LaCuBr₄ (C2/c) | HSE | calculated min. direct gap 3.98 eV | calculated band gap including spin-orbit coupling 3.87 eV
RbTlCl₂ (P4/mmm) | r2SCAN+rVV10 | CBM effective mass 0.30 m0